First-principles data

PBEsol+DMFT run on TiTaO4 (Cmm2) finished: largest long-lived d-shell local moment in the paramagnetic state = 0.835 Bohr magnetons, maximum equal-time d-shell moment = 1.370 Bohr magnetons
PBEsol+DMFT run on Cu3BiO4 (Pm-3n) finished: largest long-lived d-shell local moment in the paramagnetic state = 0.182 Bohr magnetons, maximum equal-time d-shell moment = 0.659 Bohr magnetons
PBEsol+DMFT run on MnFe2Ni2 (P4/mmm, no. 123) finished: largest long-lived d-shell local moment in the paramagnetic state = 3.338 Bohr magnetons, maximum equal-time d-shell moment = 3.532 Bohr magnetons
PBEsol+DMFT run on NaRuBi2O6 (P2_1/c, no. 14) (remark: not the ground state) finished: largest long-lived d-shell local moment in the paramagnetic state = 2.329 Bohr magnetons, maximum equal-time d-shell moment = 2.641 Bohr magnetons
PBEsol+DMFT run on Pd5HgSe (P4/mmm) finished: largest long-lived d-shell local moment in the paramagnetic state = 0.023 Bohr magnetons, maximum equal-time d-shell moment = 0.680 Bohr magnetons, mass enhancement factor = 1.055
PBEsol+DMFT run on silver zinc tin sulfide (I-42m, no. 121), chromium replacing tin, 1 in 4 finished: largest long-lived d-shell local moment in the paramagnetic state = 2.240 Bohr magnetons, maximum equal-time d-shell moment = 2.663 Bohr magnetons
PBEsol+DMFT run on Cu2SiGeO6 (Pmm2, no. 25) finished: largest long-lived d-shell local moment in the paramagnetic state = 0.856 Bohr magnetons, maximum equal-time d-shell moment = 0.938 Bohr magnetons
PBEsol+DMFT run on MgMnSn (P4/nmm), Pb substituting for Sn, 1 in 8 finished: largest long-lived d-shell local moment in the paramagnetic state = 3.498 Bohr magnetons, maximum equal-time d-shell moment = 3.639 Bohr magnetons
PBEsol+DMFT run on C40 chromium disilicide, platinum replacing silicon, 1 in 18 finished: largest long-lived d-shell local moment in the paramagnetic state = 0.358 Bohr magnetons, maximum equal-time d-shell moment = 1.929 Bohr magnetons
PBEsol+DMFT run on V3CrAl2C2 (P3m1, no. 156) finished: largest long-lived d-shell local moment in the paramagnetic state = 0.246 Bohr magnetons, maximum equal-time d-shell moment = 1.922 Bohr magnetons, mass enhancement factor = 1.228
PBEsol+DMFT run on TiMnS4 (P2/m), As substituting for S (next to 1 Mn and 2 Ti), 1 in 24 finished: largest long-lived d-shell local moment in the paramagnetic state = 2.906 Bohr magnetons, maximum equal-time d-shell moment = 3.180 Bohr magnetons
PBEsol+DMFT run on ZnTiSiO5 (Cc, no. 9), indium replacing zinc, 1 in 4 finished: largest long-lived d-shell local moment in the paramagnetic state = 0.979 Bohr magnetons, maximum equal-time d-shell moment = 1.379 Bohr magnetons
PBEsol+DMFT run on NbVGe2Sb2 (P4mm) finished: largest long-lived d-shell local moment in the paramagnetic state = 0.213 Bohr magnetons, maximum equal-time d-shell moment = 1.872 Bohr magnetons
PBEsol+DMFT run on VOs (Pm-3m) finished: largest long-lived d-shell local moment in the paramagnetic state = 0.301 Bohr magnetons, maximum equal-time d-shell moment = 1.810 Bohr magnetons, mass enhancement factor = 1.256
PBEsol+DMFT run on CoTeMoO6 (P21212) (remark: not the ground state) finished: largest long-lived d-shell local moment in the paramagnetic state = 2.876 Bohr magnetons, maximum equal-time d-shell moment = 2.899 Bohr magnetons
PBEsol+DMFT run on TaW2CrN4 (P1, no. 1) finished: largest long-lived d-shell local moment in the paramagnetic state = 2.313 Bohr magnetons, maximum equal-time d-shell moment = 2.823 Bohr magnetons